Computed values

With r2SCAN, we obtain for TaCoGe (#93) a formation energy from the elements of -0.02 eV per atom.

With r2SCAN+rVV10, we obtain for SnWSSe3 (#6) a formation energy from the elements of -0.39 eV per atom.

Calculations on La6As2SbBi3 (#12) with PBEsol yield a formation energy from the elements of -1.23 eV per atom.

With LDA, we obtain for ordered Zr0.8Ti0.2In (#123) (remark: doubtful: it includes the strain energy of another functional's geometry) a formation energy from the elements of -0.36 eV per atom.